With DFT (r2SCAN), we obtain for tetracalcium trialuminate sulfate (No. 82) a calculated E_g^dir of 5.13 eV.

Calculations on BaMgAgGe2 (No. 119) with DFT (r2SCAN) yield an ω_p (E ∥ a) of 4.2 eV and a c-axis plasma frequency of 3.7 eV.

Calculations on holes in NaOH·H2O (Pbca) with r²SCAN + spin-orbit coupling (remark: The holes are so heavy that they may hop rather than move in bands, which the calculation assumes) yield a Seebeck coefficient at 300 K and a carrier concentration of 1e+18 cm⁻³ of 819 μV K⁻¹, a Seebeck coefficient at 300 K and a carrier concentration of 1e+19 cm⁻³ of 621 μV K⁻¹, a Seebeck coefficient at 300 K and a carrier concentration of 1e+20 cm⁻³ of 424 μV K⁻¹ and a Seebeck coefficient at 300 K and a carrier concentration of 1e+21 cm⁻³ of 235 μV K⁻¹.

With DFT (r2SCAN), we obtain for LaNiIn (No. 189) (remark: without LO-TO splitting) a maximum zone-center phonon frequency (no LO-TO splitting) of 179 cm^-1.

With HSE06 + spin-orbit coupling, we obtain for p-type conduction in hafnium oxysulfide (No. 198) a maximum power factor divided by relaxation time at 300 K of 6.6 ×10¹⁰ W/(m K² s), a maximum power factor divided by relaxation time at 600 K of 20 ×10¹⁰ W/(m K² s) and a maximum power factor divided by relaxation time at 900 K of 36 ×10¹⁰ W/(m K² s).

Calculations on Mn(SeO3)2 (P21/c) (at 300 K) with r²SCAN+U yield a grain-interior phonon thermal conductivity parallel to a at 100 nm grain size of 9.8 W/(m K), a lattice contribution to the thermal conductivity along b within one grain of size 100 nm of 4.0 W/(m K) and a κ_L ∥ c (within one 100 nm grain) of 7.0 W/(m K).

With DFT (r2SCAN), we obtain for ilmenite NaBiO3 (R-3) (at 600 K) a percentage ratio of third-order to harmonic forces under classical thermal sampling of 22, a four-phonon scattering as a percentage of all scattering of heat-carrying phonons of 15 and a percentage of lattice thermal conductivity from wave-like tunnelling of 13.

Calculations on CuPN2 (No. 122) with DFT (r2SCAN) yield an rms atomic displacement of copper per Cartesian direction at 298 K of 0.091 Å, an rms atomic displacement of phosphorus per Cartesian direction at 298 K of 0.052 Å and an rms atomic displacement of nitrogen per Cartesian direction at 298 K of 0.063 Å.

Calculations on double perovskite strontium yttrium niobate with DFT (r2SCAN) yield a bandgap temperature coefficient dE_g/dT at 300 K of -0.62 meV/K, a zero-point renormalization of the band gap of -602 meV, a ΔE_g at 300 K relative to the static-lattice gap of -703 meV, a band gap shift ΔE_g at 300 K relative to 0 K of -101 meV and an average electronic contribution to the dielectric constant of 4.20.

With r²SCAN+rVV10 and r²SCAN, we obtain for Ba2Zr3S8 (No. 12) an average ħω_LO of 36 meV.

Calculations on niobium monophosphide (No. 187) with DFT (r2SCAN) yield an rms displacement of Nb along c at 298 K of 0.047 Å, a root-mean-square displacement of niobium perpendicular to the c axis at 298 K of 0.053 Å, an rms displacement of P along c at 298 K of 0.058 Å and a root-mean-square displacement of phosphorus perpendicular to the c axis at 298 K of 0.061 Å.

With HSE06 + spin-orbit coupling, we obtain for electrons in ramsdellite TiO2 (Pnma) a Seebeck coefficient at 900 K and a carrier concentration of 1e+18 cm⁻³ of -832 μV K⁻¹, a Seebeck coefficient at 900 K and a carrier concentration of 1e+19 cm⁻³ of -634 μV K⁻¹, a Seebeck coefficient at 900 K and a carrier concentration of 1e+20 cm⁻³ of -436 μV K⁻¹ and a Seebeck coefficient at 900 K and a carrier concentration of 1e+21 cm⁻³ of -242 μV K⁻¹.